Calculated properties

* Li8TaNb7O24 (R3), Li on Ta's site: HSE06 transition level above valence band (+4/+3) 0.21 eV, transition level below conduction band (+4/+3) 4.92 eV, transition level above valence band (+3/+2) 0.77 eV, transition level below conduction band (+3/+2) 4.35 eV, transition level above valence band (+2/+1) 1.15 eV, transition level below conduction band (+2/+1) 3.98 eV
* wurtzite zinc oxide, tin-silver pair (Sn(Zn)–Ag(Zn)): PBE0 (remark: at or just beyond a band edge in HSE06) transition level above valence band (+1/0) 3.10 eV, transition level below conduction band (+1/0) 0.11 eV
* AgCd2GaSe4 (I-42m, #121), antisite cadmium on the silver sublattice (Cd(Ag)): r²SCAN+rVV10 with HSE06 band edges (remark: further charges may be stable) transition level above valence band (+1/0) 1.43 eV, transition level below conduction band (+1/0) 0.01 eV
* Bi2Si2O7 (C2/m, #12), phosphorus-for-silicon substitution (P(Si)): r²SCAN with HSE06 band edges (remark: further charges may be stable) transition level above valence band (+1/0) 2.73 eV, transition level below conduction band (+1/0) 0.75 eV
* La2SiO4Se (Pbcm), Si vacancy: r²SCAN with HSE06 band edges (remark: further charges may be stable) transition level above valence band (-3/-4) 0.96 eV, transition level below conduction band (-3/-4) 2.79 eV
* Ba3HfF10 (Cmcm), interstitial Ba: r²SCAN with HSE06 band edges (remark: further charges may be stable) transition level above valence band (+2/+1) 6.58 eV, transition level below conduction band (+2/+1) 2.37 eV, transition level above valence band (+1/0) 7.51 eV, transition level below conduction band (+1/0) 1.44 eV
* diamond cubic silicon, chromium-indium pair (Cr(i)–In(Si)): HSE06 transition level above valence band (+1/0) 0.33 eV, transition level below conduction band (+1/0) 0.81 eV
* cubic boron arsenide (F-43m, #216), arsenic vacancy (V(As)): r²SCAN (remark: v_As(+1) can rearrange into a lower defect; v_As(0) can rearrange into a lower defect) transition level above valence band (+1/0) 0.50 eV
* Tl2HfSe3 (P21/m, #11), aluminum-for-hafnium substitution (Al(Hf)): r²SCAN+rVV10 with HSE06 band edges transition level above valence band (0/-1) 0.01 eV
* matlockite-type strontium fluorochloride, oxygen-for-fluorine substitution (O(F)): r²SCAN with HSE06 band edges transition level above valence band (+2/+1) 0.33 eV, transition level below conduction band (+2/+1) 7.04 eV, transition level above valence band (+1/0) 1.87 eV, transition level below conduction band (+1/0) 5.49 eV, transition level above valence band (0/-1) 2.55 eV, transition level below conduction band (0/-1) 4.82 eV
* Al2Ge2O7 (C2/c, #15), magnesium-for-aluminum substitution (Mg(Al)): r²SCAN with HSE06 band edges transition level above valence band (+3/+2) 0.66 eV, transition level below conduction band (+3/+2) 4.96 eV, transition level above valence band (0/-1) 1.36 eV, transition level below conduction band (0/-1) 4.26 eV
* Ag7PS6 (P213, #198), sulfur self-interstitial (S(i)): r²SCAN with HSE06 band edges (remark: further charges may be stable) transition level above valence band (+1/0) 0.83 eV, transition level below conduction band (+1/0) 1.14 eV, transition level above valence band (0/-2) 1.91 eV, transition level below conduction band (0/-2) 0.05 eV
* stibnite Sb2S3 (Pnma), Te on Sb's site, site 4c at 0.03 0.25 0.17: HSE06 transition level above valence band (+1/-1) 1.07 eV, transition level below conduction band (+1/-1) 0.76 eV
* hexagonal boron nitride, beryllium-for-boron substitution (Be(B)): r²SCAN transition level above valence band (0/-1) 0.45 eV; vs experiment: BN (zinc blende, F-43m): defect level above the valence band 0.3 eV (for Be, acceptor, activation energy, electrical measurements)
* CdZn4Te4Se (Imm2, #44), selenium vacancy (V(Se)): DD-RSH-CAM transition level above valence band (+2/0) 0.72 eV, transition level below conduction band (+2/0) 1.76 eV, transition level above valence band (0/-1) 2.00 eV, transition level below conduction band (0/-1) 0.48 eV, transition level above valence band (-1/-2) 2.07 eV, transition level below conduction band (-1/-2) 0.41 eV
* monoclinic ZrO2 (P21/c), Sr on Zr's site next to Ti on Zr's site: PBE0 (remark: the host may rearrange around Sr_Zr–Ti_Zr(0)) transition level above valence band (0/-2) 1.83 eV